Computed values

- monoclinic ZrO2 (P21/c), Tc incorporated on the Zr sublattice, spin-polarized, total moment 2 μB at charge state -1 and 1 μB at charge state -2: DFT-HSE06 (remark: the spin is unsure; such barriers missed their lab check, and real ones can be far lower) classical capture barrier from the configuration-coordinate curves (electron capture at charge -1) 0.02 eV, Marcus capture barrier (electron capture at charge -1) 0.02 eV
- gaseous MoCp(allyl)(CO)2, name: (allyl)dicarbonyl(cyclopentadienyl)molybdenum: binary-encounter-Bethe (BEB) theory on G0W0 levels//ωB97X-D3(BJ) (remark: not checked against measurements) total electron-impact ionization cross section at 8 eV 0.235 Å², total electron-impact ionization cross section at 10 eV 1.35 Å², total electron-impact ionization cross section at 12 eV 3.10 Å², total electron-impact ionization cross section at 15 eV 6.22 Å², total electron-impact ionization cross section at 20 eV 13.0 Å², total electron-impact ionization cross section at 30 eV 22.8 Å²
- Ta4N3 (I4/mmm), Be migration by the interstitial mechanism, vacancy-ordered rock-salt structure: DFT-r2SCAN (remark: not checked against measurements; the ideal crystal is unstable in this method; a lower path may be missing) migration barrier (within the (001) plane) 4.28 eV, upper bound on the migration barrier (in all three dimensions) 4.73 eV, solution energy at the highest saddle (against bulk Be) 5.61 eV
- amorphous GeS2, reaction S-S + HCl → S-Cl + H-S of one molecule with one S-S bond, at one 2.06 Å bond picked as typical, with the attacked S bonded to 1 S and 1 Ge, and the leaving S to 1 S and 1 Ge at an angle of 94° to the bond: rev-vdW-DF2 on r²SCAN+rVV10 geometries (remark: barely checked against measurements; a learned potential made the glass; probably about 0.2 eV too low, to judge by coupled cluster on molecules) transition-state energy (relative to the free gas and the empty glass) 1.36 eV, activation barrier (from the molecule's lowest state beside the bond) 1.70 eV
- Sc2Al (P63/mmc), antisite disorder, long-range order parameter 0.76, where 1 is ordered and 0 random, atoms at rest, averaged over directions: PBEsol + Kubo-Greenwood (remark: not checked against measurements) residual resistivity 182 μΩ cm
- surface reaction HCN* → CH* + N* over θ-CuAl2(101) (Al/Cu termination): RPBE//rev-vdW-DF2 (remark: not checked against measurements; the surface itself rearranges) reaction energy (each species adsorbed separately) -0.38 eV
- monoclinic (P21/c) Hf0.5Zr0.5O2 with Ho on 18.8% of the cation sites and compensating vacancies on 4.69% of the O sites, stress-free, one quasi-random Hf13Zr13Ho6O61 cell: r²SCAN+rVV10 (remark: not checked against measurements) shortest edge of the pseudocubic cell 5.185 Å, middle edge of the pseudocubic cell 5.218 Å, longest edge of the pseudocubic cell 5.326 Å
- monoclinic InGaZnO4 (P2/m), pair made of Sn incorporated on the In sublattice and a Zn-site vacancy, cation-ordered structure, In site coordinated by 6 O, average distance 2.19 Å, total magnetic moment 1 μB for q = 0 and 0 μB for q = -1: DFT-r2SCAN (remark: one charge is never the lowest (negative U)) mass-weighted displacement ΔQ between the charge states (0/-1) 1.19 amu^½ Å, largest displacement of an atom between the charge states (0/-1) 0.09 Å
- the reaction Ir(MeCp)(cod)* + O* → Ir(MeCp)* + cyclo[CH(O)CH2CH2CHCHCH2CH2CH]* on Ir(211), cod: 1,5-cyclooctadiene: harmonic transition-state theory on rev-vdW-DF2 (remark: this method missed its lab check on barriers; an adsorbate's ring lies on the surface, and has nearly left its metal; a much lower path may exist) log10 of the forward rate constant in s⁻¹ (200 °C, per site at unit coverages) -18.1, log10 of the forward rate constant in s⁻¹ (300 °C, per site at unit coverages) -12.4, log10 of the forward rate constant in s⁻¹ (400 °C, per site at unit coverages) -8.3
- cubic InP (F-43m), Cr incorporated on the In sublattice, spin-polarized, total moment 2 μB at charge state +1 and 3 μB at charge state 0: DFT-r2SCAN (remark: may be a broken-symmetry spin state; such energies were too low in their lab check) vertical emission energy if radiative (electron capture at charge +1) 0.53 eV, vertical photoionization energy (electron release from charge 0) 0.90 eV, vertical emission energy if radiative (hole capture at charge 0) 0.13 eV, vertical photoionization energy (hole release from charge +1) 0.50 eV
- bixbyite In2O3, pair made of N incorporated on the O sublattice and N incorporated on the O sublattice, charge +2, spin 1, about C2 symmetry, nucleus: O with 4 In at 2.10 to 2.28 Å, 3.25 Å from the atom with the most spin, mean of 2 alike: r²SCAN on HSE06 geometries quadrupole coupling eQVzz/h of ¹⁷O -1.55 MHz, net spin on the atom (in its Voronoi cell) 0.015 electrons
- amorphous gallium zinc oxide with an atomic Ga:Zn ratio of 1:1, O atom (bonded to 1 Ga and 2 Zn; 3.06 Å from the defect) at interstitial H (charge -1; as H on metal; nearest metals Zn at 1.6 Å, Zn at 1.8 Å, Ga at 2.9 Å, Zn at 3.2 Å and Zn at 3.3 Å): DFT-r2SCAN (remark: such values missed their lab check; a learned potential made the glass; usually not the lowest form at this charge) quadrupole coupling C_Q of ¹⁷O 3.55 MHz, field-gradient asymmetry η 0.72